* Sc4GeS3 [#139]: DFT (r2SCAN) formation energy per atom -1.86 eV atom⁻¹
* HfZr3 (21-30) [#194]: DFT (r2SCAN) WF 3.31 eV
* Ce2NdNi9 [#166]: DFT (r2SCAN) G 50 GPa, modulus of elasticity 135 GPa
* TmRuZn [Pnma]: DFT (r2SCAN) formation energy per atom -0.38 eV atom⁻¹
* Sr2Ca2Bi2O [I4/mmm]: DFT (r2SCAN) bulk modulus K 45 GPa
* CaPb3 [#221]: DFT (r2SCAN) net magnetic moment μ 0.00 μB per atom
* AlSiSe3 [#162]: r²SCAN+rVV10 volume 22.8 Å3/atom
* Ti4AgC3 [#194]: DFT (r2SCAN) bulk modulus K 168 GPa
* GdHfRh2 (110) [#225]: DFT (r2SCAN) E_surf 1.17 J m⁻²
* CuMnGaS3 [#20]: r²SCAN+rVV10 net magnetic moment μ 0.00 μB per atom
* pyrochlore Cd2Ru2O7: DFT (r2SCAN) G 90 GPa, modulus of elasticity 231 GPa
* Ca2Ni3O8 (100) [#12], slab: large: the study of adsorption in HSE06 (starting from r²SCAN's structures) ΔE_ads(OH) at the HSE06 level 1.28 eV
* K2(N3)Br [#127]: hybrid DFT (HSE06) calculated smallest direct band-gap energy Eg,dir 4.99 eV, ρ 2.49 g cm⁻³, energy above the convex hull of competing phases 26 meV/atom
* Ca2ZrTiGe2O10 [#2]: the study of doping limits (r²SCAN, against HSE06's band edges) depth of the n-type pinning level below the bottom of the conduction band 0.68 eV, p-type pinning energy relative to the VBM 1.68 eV
* Hf4BN3 (100) [#221]: DFT (r2SCAN) r2SCAN Ead(CO) -1.247 eV
* Ti2TcAl [Fm-3m]: DFT (r2SCAN) ρ 5.97 g cm⁻³, energy above the convex hull of competing phases 58 meV/atom, E_coh 5.32 eV atom⁻¹, DOS(EF) 0.35 per eV per atom
* CuCrVS4 [Imma]: r²SCAN, for its lowest face surface energy γ 0.60 J m⁻², work function Φ 5.60 eV
* Ag3InF7 [#15]: r²SCAN+rVV10 ρ 5.77 g cm⁻³, energy above the convex hull of competing phases 65 meV/atom, E_coh 3.45 eV atom⁻¹
* Ba3HfTa4O15 [P4/mbm]: DFT (r2SCAN) ρ 8.01 g cm⁻³, energy above the convex hull of competing phases 16 meV/atom, E_coh 7.13 eV atom⁻¹
* Ca7Sn16ReO32 [#8]: DFT (r2SCAN) (remark: the magnetic order is undecided) maximum local moment m_max 0.59 μB, Js 0.01 T, energy gain of the FM state over the most stable alternative spin configuration 0.0 meV per magnetic atom
* Ba5Ga4Se10 [#42]: hybrid DFT (HSE06) calculated smallest direct band-gap energy Eg,dir 2.87 eV, calculated Eg^SOC 2.84 eV
* ZnScGaO4 [#11]: hybrid DFT (HSE06) calculated smallest direct band-gap energy Eg,dir 4.38 eV, calculated Eg^SOC 4.14 eV
* K2LiAlP2 [#72]: r²SCAN+rVV10 calculated bandgap 2.27 eV
* Si2H2S3 (112) [#114]: r²SCAN+rVV10 E_surf 0.16 J m⁻²
* Sc3Ag [#74]: DFT (r2SCAN) r2SCAN Ead(H2O) -1.07 eV, r2SCAN Ead(NH3) -1.14 eV, adsorption energy of H2O relative to that of NH3 at the r²SCAN level 0.073 eV
* MgRu2Sb (110) [#225]: DFT (PBEsol) WF 4.41 eV
* Hf7ZrO16 [P-1], Te on Zr's site: the study of a defect in HSE06 (with r²SCAN's lattice and size correction) depth of the defect donor level from the conduction band edge (HSE06 hybrid functional) 3.68 eV, ionisation energy of the defect's deepest level with respect to the nearer band edge (HSE06) 1.95 eV
* Mg3Rh3Sb [#166]: DFT (r2SCAN) volume 17.1 Å3/atom
* BaLu2Se4 [#62]: DFT (r2SCAN) bulk modulus K 58 GPa
* LaPtSn2 [#71]: DFT (r2SCAN) net magnetic moment μ 0.00 μB per atom
* ZnAlAsS [#31]: hybrid DFT (HSE06) calculated bandgap 2.49 eV
* AlMoO3 [#11]: DFT (r2SCAN) volume 11.0 Å3/atom